Compound  Symmetry  experiment  Theory  Formation energy per atom [eV atom⁻¹]
cubic BaSi2  -  BaSi2 (Pnma): formation enthalpy -36.6 kcal/mol (298 K)  DFT-r2SCAN  -0.43
Tl2HgSnSe4  I-42m, tetragonal  -  DFT-r2SCAN  -0.44
BaGa2Se4  P4/nbm, tetragonal  -  DFT-r2SCAN  -1.28
LaCo2Ge2  I4/mmm, tetragonal  -  DFT-PBE  -0.58